Simulation summary

| formula | space group | system | method | remark | result |
|---|---|---|---|---|---|
| cubic NbMn2 | Fd-3m, no. 227 | - | r2SCAN+rVV10 | - | net magnetization 0.00 Bohr magnetons per atom |
| orthorhombic Mn2PdPt | Cmmm, no. 65 | (201)-oriented surface | DFT (r2SCAN) | - | surface energy per unit area 1.91 J m-2 |
| orthorhombic KTcO(AsO4) | Pna21, no. 33 | (211)-oriented surface | DFT (r2SCAN) | perhaps lowered by a distortion | surface energy per unit area 0.76 J m-2 |
| monoclinic Ga2SnO3 | Pm, no. 6 | - | r2SCAN+rVV10 | - | volumetric mass density 6.28 g/cc; formation energy with respect to competing phases 45 meV/atom; atomisation energy per atom 4.76 eV per atom; D(EF) 0.09 per eV per atom |
| cubic Cu2BeO4 | Fd-3m, no. 227 | - | r2SCAN+U | - | net magnetization 0.57 Bohr magnetons per atom |
| rhombohedral Zn2ScAlSeS4 | R3m, no. 160 | - | hybrid DFT (HSE06) | - | calculated Eg 2.09 eV |
| tetragonal LiCa2NiN2 | P42/mnm, no. 136 | (212)-oriented surface | DFT (r2SCAN) | may be polar | surface energy per unit area 1.13 J m-2 |
| MgCo8Ru3 | P-3m1 | - | DFT (r2SCAN) | - | largest site-resolved magnetic moment 1.99 μB; saturation magnetisation μ_0M_s 1.32 T; magnitude of the spin polarisation P at the Fermi energy 41 %; energy gain of the FM state over the most stable alternative spin configuration 24 meV per magnetic atom |
| breithauptite (NiSb) | - | - | r2SCAN+rVV10 | - | rigidity modulus 61.3 GPa; Young modulus 159 GPa |
| Ag3F8 | P21/c | - | hybrid DFT (HSE06) | - | calculated minimum direct energy gap 1.61 eV |
| CuZn9O10 | P1 | - | r2SCAN+U+rVV10 | - | E_f -1.57 eV per atom |
| tetragonal CaMn2GeN4 | I-42m, no. 121 | - | r2SCAN+U | - | atomic volume 11.7 Å3/atom |